First-principles data

PBE+D3(BJ) run on Zn2SnBr6, sheet finished: E_vac − E_CBM = 3.73 eV
r²SCAN run on VNb4Ta3N8 (Cm) finished: formation energy per atom = -1.32 eV atom⁻¹
WC run on L21 SnRh2Mn finished: average DOS within approximately ±0.2 eV of the Fermi level = 0.481 states/eV per atom, Fermi velocity averaged over the Fermi surface = 4.221 10⁵ m/s, spin polarization near the Fermi level = 11.04 %, largest single-site spin moment (m_max) = 3.735 μ_B
SCAN run on NiAs-type ScTe (P63/mmc), +3% biaxial strain in the (0001) plane finished: average DOS within approximately ±0.2 eV of the Fermi level = 0.674 states/eV per atom